Q: What does r2SCAN meta-GGA give for W2Rh (I4/mmm)?
A: The interband contribution to ε2 at 3 eV is 23 and the interband contribution to ε2 at 5 eV is 17.